1. ScGaN2 (P3m1): DFT (LDA) formation energy -1.39 eV/atom